Q: What does r²SCAN give for Ba2YNbO6 (C2/m)?
A: The gap slope with pressure is 19.9 meV/GPa, the calculated gap slope with log volume is -2.87 eV, the calculated least direct gap slope with log volume is -3.00 eV and the hydrostatic bulk modulus is 144 GPa.

Task: estimate the r2SCAN+rVV10 result for C₁₀H₁₀N₄O₂ (C2/c).
Answer: gap slope with pressure -101 meV/GPa, calculated gap slope with log volume 1.09 eV, calculated least direct gap slope with log volume 0.95 eV and hydrostatic bulk modulus 10.8 GPa